Calculated properties

## Fe4CoSi [P4/mmm], (001) surface
r2SCAN results
work function: 4.8 eV